Relaxed structures from a DFT study of Sc on Ga's site at the threading edge (a-type) dislocation in GaN (P63mc)

They can include metastable forms and reference structures, such as a clean host or a free molecule. Learned potentials proposed many of the starting structures, and made any amorphous part.

The defect in the dipole's cell (Ga339N340Sc), relaxed in r2SCAN:
680
Lattice="27.1075 0 -0.0001 1.6682 27.6389 -0.0003 0 0 10.3674" pbc="T T T"
Ga 19.48 0.208 0
Ga 22.844 0.243 0
Ga 16.11 0.3 0.001
Ga 26.235 0.376 0
Ga 2.537 0.55 0
Ga 12.716 0.481 0
Ga 5.94 0.691 0
Ga 9.313 0.666 0
Ga 7.632 3.456 -0.001
Ga 1.462 17.222 -0.001
Ga 13.756 17.233 0
Ga 4.518 17.373 -0.001
Ga 10.706 17.377 0
Ga 23.891 19.648 0.021
Ga 18.436 19.678 0.024
Ga 26.878 19.933 0.003
Ga 15.438 19.959 0.006
Ga 2.875 20.083 0
Ga 12.342 20.101 0.002
Ga 6.03 20.166 -0.001
Ga 9.195 20.173 0
Ga 17.581 22.548 0.004
Ga 24.694 22.505 0
Ga 14.198 22.761 0
Ga 10.894 22.876 -0.001
Ga 22.859 25.142 0.007
Ga 19.415 25.174 0.008
Ga 16.011 25.341 0.003
Ga 26.272 25.273 0.002
Ga 2.57 25.453 0
Ga 12.624 25.53 0
Ga 5.943 25.585 -0.001
Ga 9.281 25.615 0
Ga 21.093 22.499 0.076
N 21.174 19.484 1.796
N 18.025 8.427 1.946
N 21.159 8.38 1.945
N 24.298 8.43 1.945
N 14.929 8.565 1.946
N 27.404 8.572 1.944
N 3.319 8.797 1.935
N 11.912 8.78 1.938
N 6.135 9.195 1.887
N 9.095 9.177 1.89
N 19.626 11.173 1.936
N 22.694 11.171 1.936
N 16.586 11.308 1.939
N 25.741 11.302 1.937
N 1.627 11.534 1.937
N 13.597 11.531 1.938
N 4.561 11.83 1.921
N 10.667 11.819 1.923
N 7.617 11.943 1.917
N 21.159 13.914 1.921
N 18.146 14.033 1.93
N 24.179 14.018 1.928
N 15.176 14.286 1.938
N 27.151 14.276 1.936
N 3.021 14.523 1.934
N 12.202 14.523 1.935
N 6.072 14.66 1.932
N 9.158 14.66 1.933
N 19.679 16.719 1.913
N 22.645 16.696 1.91
N 16.752 17.036 1.934
N 25.572 17.012 1.931
N 1.456 17.241 1.939
N 13.761 17.254 1.941
N 4.514 17.384 1.94
N 7.614 17.433 1.94
N 10.711 17.39 1.941
N 23.91 19.743 1.941
N 18.415 19.774 1.945
N 26.89 19.943 1.941
N 15.426 19.972 1.945
N 2.881 20.085 1.944
N 12.336 20.106 1.947
N 6.031 20.165 1.946
N 9.194 20.173 1.947
N 19.48 0.177 1.967
N 22.837 0.208 1.966
N 16.119 0.265 1.968
N 26.232 0.342 1.963
N 2.534 0.515 1.965
N 12.721 0.45 1.967
N 9.315 0.643 1.971
N 5.94 0.668 1.97
N 17.837 2.922 1.962
N 21.154 2.893 1.96
N 24.485 2.949 1.96
N 14.495 3.038 1.964
N 0.749 3.082 1.962
N 11.094 3.235 1.969
N 4.167 3.27 1.967
N 7.633 3.444 1.982
N 19.527 5.627 1.955
N 22.788 5.633 1.955
N 16.262 5.7 1.958
N 26.069 5.716 1.956
N 2.287 5.875 1.961
N 12.959 5.851 1.962
N 5.703 6.148 1.972
N 9.557 6.122 1.974
N 21.118 22.347 2.009
N 17.569 22.54 1.965
N 24.71 22.497 1.962
N 14.192 22.744 1.96
N 28.11 22.693 1.957
N 4.325 22.83 1.956
N 7.613 22.89 1.956
N 10.891 22.862 1.958
N 19.434 25.126 1.977
N 22.842 25.095 1.976
N 26.27 25.244 1.965
N 16.014 25.314 1.967
N 2.569 25.421 1.961
N 12.626 25.506 1.965
N 5.941 25.56 1.962
N 9.281 25.594 1.964
Ga 19.764 18.54 2.528
Ga 22.564 18.51 2.525
Ga 19.489 2.029 2.591
Ga 16.144 2.116 2.592
Ga 22.829 2.057 2.591
Ga 26.198 2.181 2.592
Ga 12.758 2.298 2.594
Ga 2.494 2.356 2.594
Ga 5.925 2.529 2.597
Ga 9.333 2.505 2.598
Ga 21.158 4.736 2.59
Ga 17.878 4.766 2.59
Ga 24.447 4.79 2.59
Ga 0.662 4.918 2.59
Ga 14.575 4.88 2.591
Ga 4.055 5.109 2.595
Ga 11.201 5.077 2.596
Ga 7.641 5.312 2.634
Ga 16.43 7.539 2.592
Ga 19.577 7.467 2.591
Ga 22.743 7.472 2.59
Ga 25.9 7.553 2.591
Ga 1.901 7.698 2.592
Ga 13.331 7.679 2.593
Ga 4.912 7.91 2.592
Ga 10.319 7.891 2.593
Ga 21.16 10.214 2.589
Ga 18.069 10.263 2.591
Ga 24.254 10.264 2.59
Ga 15.021 10.406 2.591
Ga 27.31 10.411 2.59
Ga 3.197 10.637 2.586
Ga 12.03 10.624 2.588
Ga 6.114 10.984 2.586
Ga 9.114 10.972 2.587
Ga 19.624 12.996 2.585
Ga 22.694 12.993 2.584
Ga 16.593 13.142 2.588
Ga 25.734 13.134 2.587
Ga 1.608 13.376 2.586
Ga 13.615 13.376 2.587
Ga 4.58 13.64 2.588
Ga 10.646 13.633 2.589
Ga 7.615 13.743 2.588
Ga 21.157 15.72 2.571
Ga 24.188 15.837 2.576
Ga 18.136 15.856 2.577
Ga 15.19 16.131 2.587
Ga 27.137 16.117 2.586
Ga 3.023 16.35 2.589
Ga 12.199 16.352 2.59
Ga 6.075 16.478 2.59
Ga 9.152 16.479 2.59
Ga 25.467 18.844 2.595
Ga 16.855 18.873 2.597
Ga 1.374 19.074 2.589
Ga 13.841 19.089 2.591
Ga 4.476 19.212 2.589
Ga 10.747 19.219 2.59
Ga 7.614 19.261 2.589
Ga 23.068 21.446 2.576
Ga 19.208 21.492 2.581
Ga 26.487 21.741 2.579
Ga 15.805 21.776 2.582
Ga 2.705 21.907 2.585
Ga 12.504 21.932 2.587
Ga 5.984 21.994 2.587
Ga 9.242 22.003 2.588
Ga 21.133 24.213 2.609
Ga 24.598 24.329 2.587
Ga 17.676 24.376 2.589
Ga 28.018 24.519 2.588
Ga 14.274 24.579 2.59
Ga 4.285 24.663 2.589
Ga 7.616 24.727 2.59
Ga 10.932 24.699 2.59
Ga 19.452 26.988 2.594
Ga 22.831 26.958 2.593
Ga 26.232 27.084 2.591
Ga 16.051 27.161 2.592
Ga 2.533 27.256 2.592
Ga 5.931 27.404 2.592
Ga 9.29 27.443 2.592
Ga 12.651 27.353 2.592
Ga 7.609 8.459 2.717
N 21.158 4.75 4.548
N 17.88 4.779 4.549
N 24.444 4.807 4.547
N 0.655 4.94 4.549
N 16.437 7.534 4.537
N 19.579 7.467 4.538
N 22.741 7.473 4.537
N 25.892 7.551 4.535
N 1.882 7.688 4.53
N 13.349 7.665 4.533
N 4.875 7.884 4.521
N 10.353 7.863 4.523
N 7.608 8.16 4.51
N 18.063 10.249 4.532
N 21.159 10.205 4.531
N 24.26 10.252 4.531
N 15.013 10.386 4.532
N 27.318 10.393 4.53
N 3.206 10.617 4.526
N 12.021 10.602 4.529
N 6.128 10.941 4.503
N 9.098 10.927 4.506
N 19.615 12.978 4.521
N 22.702 12.976 4.521
N 16.573 13.117 4.526
N 25.752 13.112 4.525
N 1.625 13.355 4.529
N 13.598 13.352 4.53
N 4.596 13.617 4.521
N 10.63 13.609 4.523
N 7.615 13.721 4.518
N 21.156 15.691 4.499
N 18.107 15.821 4.509
N 24.214 15.805 4.507
N 15.177 16.108 4.531
N 27.149 16.098 4.529
N 3.034 16.333 4.53
N 12.188 16.333 4.532
N 6.079 16.466 4.529
N 9.147 16.465 4.53
N 22.626 18.448 4.464
N 19.694 18.474 4.468
N 25.458 18.831 4.531
N 16.86 18.856 4.534
N 1.369 19.063 4.537
N 13.844 19.076 4.539
N 4.475 19.207 4.538
N 10.748 19.213 4.539
N 7.614 19.258 4.538
N 2.7 21.92 4.549
N 5.983 22.006 4.547
N 9.244 22.013 4.548
N 19.489 2.048 4.556
N 16.144 2.137 4.557
N 22.829 2.079 4.554
N 26.198 2.212 4.553
N 12.756 2.327 4.56
N 2.495 2.389 4.558
N 9.33 2.528 4.568
N 5.927 2.552 4.568
N 14.581 4.896 4.551
N 4.05 5.134 4.558
N 11.205 5.101 4.56
N 7.638 5.323 4.593
N 19.214 21.524 4.565
N 23.062 21.491 4.56
N 15.814 21.79 4.556
N 26.479 21.758 4.552
N 12.51 21.941 4.55
N 21.135 24.206 4.581
N 17.674 24.405 4.56
N 24.6 24.364 4.558
N 14.274 24.604 4.556
N 28.018 24.551 4.553
N 4.286 24.689 4.553
N 7.617 24.748 4.553
N 10.932 24.72 4.554
N 19.453 27.003 4.563
N 22.83 26.975 4.562
N 26.234 27.118 4.556
N 16.047 27.191 4.559
N 2.536 27.291 4.555
N 5.934 27.433 4.558
N 12.647 27.381 4.56
N 9.289 27.467 4.559
Ga 19.48 0.201 5.184
Ga 22.841 0.237 5.183
Ga 16.115 0.292 5.184
Ga 26.236 0.378 5.183
Ga 12.716 0.482 5.184
Ga 2.537 0.55 5.183
Ga 5.94 0.691 5.183
Ga 9.313 0.666 5.184
Ga 17.838 2.943 5.182
Ga 21.155 2.914 5.181
Ga 24.486 2.975 5.181
Ga 0.75 3.114 5.181
Ga 14.494 3.063 5.181
Ga 4.168 3.305 5.18
Ga 11.092 3.267 5.181
Ga 7.632 3.456 5.183
Ga 19.529 5.637 5.179
Ga 22.787 5.645 5.179
Ga 16.267 5.709 5.178
Ga 26.065 5.729 5.176
Ga 2.28 5.889 5.172
Ga 12.966 5.861 5.173
Ga 9.554 6.147 5.17
Ga 5.705 6.178 5.169
Ga 18.026 8.421 5.181
Ga 21.159 8.378 5.18
Ga 24.297 8.425 5.18
Ga 14.933 8.55 5.182
Ga 27.4 8.56 5.18
Ga 3.31 8.776 5.179
Ga 11.92 8.757 5.18
Ga 6.164 9.139 5.158
Ga 9.062 9.119 5.16
Ga 19.622 11.161 5.18
Ga 22.698 11.16 5.18
Ga 16.576 11.289 5.181
Ga 25.75 11.286 5.18
Ga 1.637 11.513 5.178
Ga 13.587 11.507 5.179
Ga 4.58 11.802 5.174
Ga 10.646 11.79 5.175
Ga 7.617 11.919 5.173
Ga 21.159 13.897 5.176
Ga 18.131 14.009 5.179
Ga 24.192 13.996 5.178
Ga 15.161 14.262 5.179
Ga 27.165 14.255 5.177
Ga 3.037 14.502 5.18
Ga 12.185 14.5 5.181
Ga 6.078 14.645 5.179
Ga 9.151 14.644 5.18
Ga 19.663 16.673 5.159
Ga 22.658 16.655 5.158
Ga 16.747 17.01 5.181
Ga 25.575 16.99 5.18
Ga 1.462 17.223 5.182
Ga 13.755 17.234 5.184
Ga 4.518 17.373 5.183
Ga 7.613 17.425 5.183
Ga 10.706 17.378 5.184
Ga 18.46 19.743 5.173
Ga 23.858 19.716 5.17
Ga 26.87 19.934 5.184
Ga 15.444 19.96 5.187
Ga 2.872 20.083 5.183
Ga 12.344 20.101 5.185
Ga 6.029 20.166 5.183
Ga 9.196 20.173 5.184
Ga 21.126 22.33 5.217
Ga 24.71 22.524 5.186
Ga 17.571 22.562 5.189
Ga 28.106 22.716 5.181
Ga 4.324 22.848 5.182
Ga 14.196 22.762 5.183
Ga 7.613 22.905 5.182
Ga 10.894 22.877 5.183
Ga 19.43 25.143 5.189
Ga 22.849 25.116 5.188
Ga 16.01 25.344 5.186
Ga 26.274 25.279 5.185
Ga 2.571 25.454 5.184
Ga 12.623 25.53 5.184
Ga 5.943 25.585 5.183
Ga 9.281 25.616 5.183
Ga 21.167 19.179 5.337
N 22.837 0.208 7.149
N 26.232 0.342 7.147
N 2.534 0.515 7.148
N 17.838 2.921 7.145
N 21.154 2.892 7.144
N 24.485 2.949 7.144
N 14.495 3.037 7.147
N 0.75 3.082 7.145
N 19.527 5.626 7.139
N 22.788 5.632 7.138
N 16.262 5.699 7.141
N 26.069 5.716 7.14
N 2.287 5.875 7.144
N 12.959 5.851 7.146
N 18.025 8.427 7.13
N 21.159 8.38 7.129
N 24.298 8.429 7.129
N 14.929 8.565 7.129
N 27.404 8.572 7.127
N 3.319 8.797 7.119
N 11.912 8.78 7.122
N 6.135 9.195 7.07
N 9.095 9.177 7.073
N 19.626 11.172 7.119
N 22.694 11.17 7.119
N 16.586 11.307 7.122
N 25.741 11.302 7.121
N 1.627 11.534 7.12
N 13.597 11.531 7.122
N 4.561 11.83 7.105
N 10.667 11.82 7.107
N 7.617 11.943 7.101
N 21.159 13.913 7.105
N 18.145 14.031 7.113
N 24.179 14.016 7.111
N 15.177 14.287 7.122
N 27.15 14.277 7.12
N 3.021 14.523 7.118
N 12.202 14.524 7.119
N 6.072 14.66 7.116
N 9.158 14.66 7.116
N 19.677 16.705 7.077
N 22.645 16.684 7.075
N 16.757 17.036 7.122
N 25.566 17.012 7.119
N 1.455 17.241 7.123
N 13.763 17.254 7.125
N 4.513 17.384 7.124
N 7.614 17.433 7.124
N 10.711 17.39 7.125
N 21.169 19.476 7.144
N 23.9 19.749 7.099
N 18.422 19.778 7.104
N 26.892 19.946 7.123
N 15.425 19.975 7.126
N 2.881 20.085 7.128
N 12.336 20.106 7.13
N 6.031 20.165 7.13
N 9.194 20.173 7.131
N 14.192 22.744 7.145
N 28.111 22.693 7.141
N 4.325 22.83 7.14
N 7.613 22.89 7.14
N 10.891 22.862 7.141
N 26.271 25.244 7.15
N 2.569 25.421 7.145
N 12.626 25.506 7.149
N 5.941 25.56 7.146
N 9.281 25.594 7.148
N 19.48 0.176 7.151
N 16.12 0.264 7.151
N 12.721 0.45 7.151
N 9.315 0.643 7.155
N 5.94 0.668 7.154
N 11.094 3.235 7.152
N 4.168 3.27 7.151
N 7.633 3.444 7.165
N 5.703 6.148 7.156
N 9.557 6.122 7.158
N 21.13 22.327 7.178
N 17.571 22.539 7.158
N 24.713 22.499 7.153
N 19.435 25.121 7.158
N 22.844 25.093 7.157
N 16.015 25.314 7.152
Ga 23.062 21.448 7.748
Ga 19.223 21.489 7.748
Ga 19.489 2.029 7.775
Ga 16.144 2.115 7.775
Ga 22.829 2.056 7.774
Ga 26.198 2.181 7.775
Ga 12.758 2.298 7.778
Ga 2.494 2.356 7.778
Ga 5.925 2.529 7.781
Ga 9.333 2.505 7.781
Ga 21.158 4.736 7.774
Ga 17.878 4.766 7.774
Ga 24.447 4.79 7.773
Ga 0.662 4.918 7.774
Ga 14.576 4.88 7.774
Ga 4.055 5.109 7.778
Ga 11.201 5.077 7.779
Ga 7.641 5.312 7.818
Ga 16.429 7.539 7.776
Ga 19.577 7.467 7.775
Ga 22.743 7.472 7.774
Ga 25.9 7.553 7.775
Ga 1.901 7.698 7.776
Ga 13.33 7.679 7.777
Ga 4.912 7.91 7.775
Ga 10.319 7.891 7.777
Ga 21.16 10.213 7.773
Ga 18.069 10.262 7.775
Ga 24.254 10.264 7.774
Ga 15.021 10.406 7.775
Ga 27.31 10.411 7.774
Ga 3.197 10.637 7.77
Ga 12.03 10.624 7.771
Ga 6.114 10.984 7.769
Ga 9.114 10.972 7.77
Ga 19.624 12.995 7.77
Ga 22.694 12.991 7.769
Ga 16.592 13.14 7.773
Ga 25.734 13.133 7.772
Ga 1.608 13.377 7.77
Ga 13.615 13.376 7.771
Ga 4.58 13.641 7.772
Ga 10.646 13.634 7.773
Ga 7.615 13.743 7.772
Ga 21.157 15.717 7.759
Ga 18.136 15.848 7.773
Ga 24.186 15.83 7.771
Ga 15.191 16.131 7.771
Ga 27.136 16.118 7.769
Ga 3.022 16.35 7.773
Ga 12.2 16.352 7.774
Ga 6.075 16.479 7.773
Ga 9.152 16.479 7.774
Ga 19.692 18.496 7.756
Ga 22.631 18.471 7.753
Ga 16.856 18.881 7.767
Ga 25.463 18.854 7.763
Ga 1.373 19.074 7.773
Ga 13.841 19.09 7.775
Ga 4.476 19.212 7.772
Ga 10.747 19.219 7.774
Ga 7.614 19.261 7.773
Ga 26.488 21.742 7.763
Ga 15.807 21.778 7.766
Ga 2.705 21.907 7.768
Ga 12.505 21.932 7.77
Ga 5.984 21.994 7.771
Ga 9.242 22.003 7.772
Ga 21.135 24.2 7.753
Ga 24.598 24.33 7.771
Ga 17.678 24.375 7.772
Ga 28.018 24.52 7.772
Ga 14.275 24.579 7.773
Ga 4.285 24.663 7.773
Ga 7.616 24.727 7.773
Ga 10.932 24.699 7.774
Ga 19.453 26.985 7.772
Ga 22.831 26.956 7.773
Ga 26.231 27.085 7.774
Ga 16.052 27.16 7.775
Ga 2.533 27.257 7.775
Ga 5.931 27.404 7.775
Ga 9.29 27.443 7.776
Ga 12.651 27.353 7.776
Ga 7.609 8.459 7.901
N 16.142 2.142 9.739
N 19.49 2.052 9.739
N 22.831 2.083 9.737
N 26.198 2.211 9.737
N 12.756 2.326 9.743
N 2.495 2.389 9.741
N 17.88 4.78 9.732
N 21.159 4.751 9.731
N 24.445 4.808 9.731
N 0.655 4.94 9.732
N 14.58 4.898 9.735
N 4.05 5.134 9.742
N 11.205 5.101 9.744
N 16.437 7.534 9.721
N 19.579 7.467 9.722
N 22.742 7.473 9.721
N 25.892 7.551 9.719
N 1.882 7.687 9.714
N 13.349 7.666 9.717
N 4.875 7.883 9.704
N 10.353 7.863 9.707
N 7.608 8.16 9.693
N 18.063 10.249 9.715
N 21.159 10.204 9.714
N 24.259 10.252 9.714
N 15.014 10.386 9.716
N 27.317 10.393 9.714
N 3.206 10.617 9.71
N 12.021 10.602 9.712
N 6.128 10.941 9.687
N 9.098 10.927 9.689
N 19.616 12.977 9.705
N 22.701 12.974 9.705
N 16.576 13.117 9.711
N 25.751 13.112 9.709
N 1.626 13.353 9.712
N 13.598 13.352 9.714
N 4.596 13.617 9.705
N 10.63 13.609 9.706
N 7.615 13.721 9.701
N 21.156 15.691 9.683
N 18.124 15.822 9.703
N 24.198 15.805 9.7
N 15.177 16.105 9.714
N 27.151 16.093 9.711
N 3.034 16.332 9.714
N 12.189 16.333 9.715
N 6.079 16.465 9.713
N 9.148 16.465 9.713
N 22.635 18.43 9.652
N 19.687 18.456 9.654
N 25.478 18.822 9.705
N 16.844 18.851 9.711
N 1.374 19.062 9.72
N 13.841 19.075 9.722
N 4.476 19.207 9.721
N 10.747 19.212 9.722
N 7.614 19.258 9.722
N 15.822 21.786 9.739
N 26.472 21.753 9.737
N 2.698 21.92 9.733
N 12.512 21.941 9.734
N 5.983 22.006 9.731
N 9.245 22.013 9.732
N 21.13 24.277 9.74
N 17.682 24.396 9.746
N 24.59 24.352 9.743
N 28.016 24.55 9.737
N 14.275 24.603 9.74
N 4.285 24.688 9.736
N 7.617 24.748 9.736
N 10.932 24.72 9.738
N 19.447 27.02 9.744
N 22.835 26.989 9.743
N 26.232 27.115 9.74
N 16.049 27.188 9.743
N 2.535 27.291 9.739
N 5.934 27.433 9.742
N 12.647 27.38 9.743
N 9.289 27.466 9.743
N 9.33 2.528 9.752
N 5.927 2.552 9.751
N 7.638 5.323 9.777
N 23.003 21.448 9.752
N 19.284 21.489 9.754
Sc 21.176 19.731 10.2
Ga 6.164 9.139 10.341
Ga 9.062 9.12 10.343
Ga 17.837 2.945 10.365
Ga 21.156 2.916 10.365
Ga 24.487 2.977 10.364
Ga 0.75 3.113 10.364
Ga 14.492 3.066 10.365
Ga 4.168 3.305 10.364
Ga 11.092 3.267 10.365
Ga 19.529 5.638 10.363
Ga 22.788 5.645 10.362
Ga 16.267 5.71 10.361
Ga 26.066 5.73 10.36
Ga 2.28 5.888 10.355
Ga 12.966 5.862 10.357
Ga 9.554 6.147 10.354
Ga 5.705 6.178 10.353
Ga 18.026 8.421 10.365
Ga 21.159 8.378 10.364
Ga 24.297 8.425 10.364
Ga 14.933 8.551 10.365
Ga 27.4 8.56 10.364
Ga 3.31 8.776 10.362
Ga 11.92 8.757 10.364
Ga 19.622 11.161 10.364
Ga 22.698 11.159 10.364
Ga 16.577 11.29 10.365
Ga 25.749 11.286 10.364
Ga 1.637 11.512 10.361
Ga 13.587 11.507 10.363
Ga 4.58 11.801 10.358
Ga 10.646 11.79 10.359
Ga 7.617 11.919 10.357
Ga 21.159 13.9 10.358
Ga 18.136 14.013 10.363
Ga 24.188 13.999 10.362
Ga 15.162 14.26 10.362
Ga 27.165 14.252 10.361
Ga 3.037 14.501 10.363
Ga 12.186 14.5 10.364
Ga 6.078 14.645 10.363
Ga 9.151 14.644 10.363
Ga 19.69 16.708 10.359
Ga 22.634 16.686 10.358
Ga 16.752 16.999 10.36
Ga 25.572 16.977 10.358
Ga 7.614 17.425 10.366
Ga 28.103 22.715 10.366
Ga 4.323 22.848 10.366
Ga 7.614 22.905 10.366
